DFT results

1. Y3ZrIr8 in Cm, neutral Ir vacancy (site 2 of 4), 36-atom cell, from the pure elements: DFT (PBEsol) formation energy 2.39 eV
2. Hf-Cu-Zn compound Hf3Cu2Zn3 in P-62m, No. 189, neutral V_Cu, 24-site supercell, all Δμ = 0 relative to the elemental phases: hybrid DFT (HSE06) (remark: doubtful: it includes the strain energy of another functional's geometry) formation energy 0.79 eV
3. Ti-Ir-Rh-Ga compound TiIrRhGa in I-4m2, No. 119, neutral Rh_Ti, 32-site supercell, all Δμ = 0 relative to the elemental phases: DFT (r2SCAN) formation energy 2.41 eV
4. Sn3PtS5Te3 in Cm, No. 8, neutral O_i, 24-site supercell, all Δμ = 0 relative to the elemental phases: N12 (remark: doubtful: it includes the strain energy of another functional's geometry) formation energy -1.28 eV
5. Si2C3 in Cm, neutral Si vacancy (site 4 of 4), 50-atom cell, Si-rich: PET-OMat-S+D3(BJ) (machine-learned potential) formation energy 5.44 eV
6. gold indium tin antimonide (Au4In3Sn2Sb) in P3m1, No. 156, neutral Sn_Au (next to 1 Au, 1 In and 6 Sn), 30-site supercell, all Δμ = 0 relative to the elemental phases: DFT (r2SCAN) formation energy 0.95 eV
7. barium bismuth oxide (Ba4Bi2O) in P21/m, No. 11, neutral Cu_i, 28-site supercell, all Δμ = 0 relative to the elemental phases: optB88-vdW (remark: doubtful: it includes the strain energy of another functional's geometry) formation energy 1.46 eV
8. Mg7CuO8 in P4/mmm, neutral Mg-on-Cu antisite, 64-atom cell, from the pure elements: MACE-MPA-0 (machine-learned potential) formation energy -4.33 eV